Calculated properties

Ti on Se's site in free-standing monolayer InSe
functional: rev-vdW-DF2
most stable charge with Fermi level in mid gap: 0.00 e

an adatom of Sc on free-standing monolayer 2H-MoTe2
functional: r2SCAN+rVV10
most stable charge with Fermi level in mid gap: 1 e